At the r2SCAN with HSE06's shift level, melt-quenched amorphous Ti0.38Ge0.33Ta0.29O2.145 (remark: a learned potential made the glass) shows a calculated Tauc gap of 4.44 eV and a refractive index at 633 nm of 2.011.